First-principles data

Calculations on a two-dimensional structure of WSSe [P$\bar{3}$m1] (1-layer slab) with r2SCAN (remark: doubtful) yield an electron affinity of 4.2 eV.
With PBEsol, we obtain for the (100) surface of Li$_{2}$CaSiO$_{4}$ (lithium calcium orthosilicate) [I$\bar{4}$2m] (10.1 Å thick film) an electron affinity of 3.0 eV.
Calculations on a two-dimensional structure of CdPSe$_{3}$ [R$\bar{3}$] (1-layer slab) with PBE0@PBE yield an electron affinity of 3.6 eV.
With vdW-DF2, we obtain for the (001) surface of LaNbO$_{4}$ (lanthanum orthoniobate) [I4$_{1}$/a] (5.7 Å thick film) an electron affinity of 3.1 eV.
Calculations on the (11$\bar{2}$0) surface of CaFCl [P6$_{3}$/mmc] (9.8 Å thick film) with r²SCAN+rVV10 yield an electron affinity of 1.1 eV.
Calculations on a (110) film of InP (about 8 Å thick) with HSE06@PBE yield an electron affinity of 3.7 eV.
Calculations on the (11$\bar{2}$0) surface of GaAlN$_{2}$ [P3m1] (7.9 Å thick film) with PBE+D3 yield an electron affinity of 3.5 eV.
With PBE0@PBE, we obtain for a two-dimensional structure of GeSb$_{2}$Se$_{4}$ (remark: doubtful) an electron affinity of 4.4 eV.
Calculations on the (100) surface of ZrTiO$_{4}$ (zirconium titanate) [I$\bar{4}$m2] (7.7 Å thick film) with LDA yield an electron affinity of 4.1 eV.
Calculations on a two-dimensional structure of GeSe (germanium(II) selenide) with revPBE yield an electron affinity of 3.3 eV.
With HSE06@PBE, we obtain for the (11$\bar{2}$0) surface of Zn$_{2}$SSe [P3m1] (7.9 Å thick film) an electron affinity of 3.4 eV.
With rev-vdW-DF2, we obtain for a two-dimensional structure of GeBi$_{2}$Se$_{2}$Te$_{2}$ [R3m] (1-layer slab) an electron affinity of 5.2 eV.
With PBEsol, we obtain for the (010) surface of NaSc2AgO4 [C2/m] (6.4 Å film) an electron affinity of 2.0 eV.
Calculations on the (11-20) surface of GaAlP2 [P3m1] (5.8 Å film) with HSE06@PBE yield an electron affinity of 4.3 eV.
With PBE+D3(BJ), we obtain for a nanosheet of Sb2SSeTe [R3m] (3-layer slab) (remark: doubtful) an electron affinity of 4.5 eV.
With LDA, we obtain for a sheet of As2Se3 [C2/m] (4 layers) an electron affinity of 4.5 eV.
With PBEsol, we obtain for the (11-20) surface of PbSnSSe [R3m] (8.4 Å film) an electron affinity of 3.6 eV.
With PBEsol, we obtain for the (100) surface of cristobalite silicon(IV) oxide [P4$_{1}$2$_{1}$2] (10.1 Å thick film) an electron affinity of 5.2 eV. As measured, SiO2 (amorphous) has an electron affinity of 0.9 eV (300 K, approximate).
With PBE, we obtain for the (100) surface of Ga$_{3}$PBi$_{2}$ [Imm2] (8.5 Å thick film) an electron affinity of 3.8 eV.
Calculations on the (110) surface of chalcopyrite-type zinc silicon diphosphide (17.2 Å thick film) with TPSS yield an electron affinity of 4.6 eV.
Calculations on the (110) surface of zinc-blende gallium mononitride [F$\bar{4}$3m] (20.7 Å thick film) with optB86b-vdW yield an electron affinity of 4.4 eV. In the lab, GaN (P63mc) shows an electron affinity of 4.1 eV.
With WC, we obtain for the (11$\bar{2}$0) surface of InAlSb$_{2}$ [P3m1] (6.7 Å thick film) an electron affinity of 4.4 eV.
Calculations on a two-dimensional structure of WMo$_{3}$S$_{8}$ [Cm] (2-layer stack) with LDA (remark: doubtful) yield an electron affinity of 4.5 eV.
Calculations on a neutral vacancy on the Sb sublattice ($\mathrm{V_{Sb}}$) in a sheet of BiSbSeTe$_{2}$ (35-site supercell) with HSE06 (remark: doubtful) yield an electron affinity of 5.5 eV.
With PBE0@PBE, we obtain for the (001) surface of YNbO$_{4}$ (yttrium orthoniobate) [P2/c] (10.6 Å thick film) an electron affinity of 2.6 eV.
Calculations on the (110) surface of α-caesium chloride (23.0 Å thick film) with PBE+D3(BJ) yield an electron affinity of 0.9 eV.
Calculations on the (110) surface of HP3-silicon(IV) sulfide (9.7 Å thick film) with PBE yield an electron affinity of 4.3 eV.
Calculations on the (11$\bar{2}$0) surface of KCaCO$_{3}$F [P$\bar{6}$m2] (5.2 Å thick film) with HSE06@PBE yield an electron affinity of 1.5 eV.
With HSE03, we obtain for the (110) surface of rock-salt magnesium monoxide (4.5 Å thick film) an electron affinity of 2.9 eV. When MgO (Fm-3m) is measured, the electron affinity is 1 eV.
With optB88-vdW, we obtain for a film, in (10$\bar{1}$0) orientation, of GaAl$_{5}$N$_{6}$ (t$_{film}$ ≈ 9 Å, surface ∥ parent {11-20}_hex, In replacing the outermost Al) an electron affinity of 4.2 eV.
Calculations on the (110) surface of SnS$_{2}$ (stannic sulfide) [I$\bar{4}$2d] (9.7 Å thick film) with r2SCAN yield an electron affinity of 4.8 eV. Measurements on SnS2 (P-3m1) find an electron affinity of 4.16 eV (single crystal, 300 K, slight surface contamination, possible band bending, XPS and IPES).
With PBEsol, we obtain for a sheet of GaS an electron affinity of 3.8 eV.